Calculated properties

## Cd2LiGe (Fm-3m)
r2SCAN meta-GGA results
E_form: 0.01 eV per atom

## ZnNiLiSi (F-43m)
r2SCAN meta-GGA results
E_form: -0.32 eV per atom

## SrGa2I4 (I4/mmm)
r2SCAN+rVV10 results
E_form: -0.96 eV per atom

## Ir2Li3 (R-3m)
r2SCAN meta-GGA results
E_form: -0.20 eV per atom

## Re2SrO8 (P-3)
r2SCAN meta-GGA results
E_form: -2.18 eV per atom

## Tl5Se3 (I4/mcm)
r2SCAN meta-GGA results
E_form: -0.41 eV per atom

## Zn2PoO3Cl2 (Pnma)
r2SCAN+rVV10 results
E_form: -1.33 eV per atom

## LiH2Cl3 (C2/c)
r2SCAN meta-GGA results
E_form: -1.03 eV per atom

## ordered Na0.5Li0.5O (P63/mmc)
r2SCAN+rVV10 results
E_form: -1.43 eV per atom

## CaPdPb (P-62m)
r2SCAN meta-GGA results
E_form: -0.69 eV per atom

## CdBrF (Pmmn)
r2SCAN+D4 results
E_form: -1.73 eV per atom

## ZrB6 (Pm-3m)
r2SCAN meta-GGA results
E_form: -0.07 eV per atom

## CdBi2Se3Br2 (C2/m)
r2SCAN meta-GGA results
E_form: -0.61 eV per atom

## SnWO3F2 (P1)
r2SCAN meta-GGA results
E_form: -2.30 eV per atom

## NbHSe2 (P63/mmc)
optB86b-vdW results
E_form: -0.79 eV per atom

## LiCaF3 (R3c)
r2SCAN meta-GGA results
E_form: -3.74 eV per atom